First-principles data

GeO2, doped with 10^16 cm⁻³ Al, grown at 950 °C with anion share 1 / HSE with 33% exact exchange / acceptor energy level: 0.692 eV
TlNa₃I₄ (I4/mmm) / r2SCAN+rVV10 / ρ: 4.54 g/cm³ / ΔE vs. competing phases: 32 meV/atom / atomisation energy per atom: 2.70 eV per atom
ZnCuMg (Imma) / r2SCAN meta-GGA / calculated band gap: 0.00 eV
Bi₂Pt (P3̄m1), (0001) face / RPBE / E_ads(H) from RPBE: 0.51 eV / ΔE_ads(CO) at the RPBE level: 0.01 eV / RPBE adsorption energy difference ΔE_H − ΔE_CO: 0.50 eV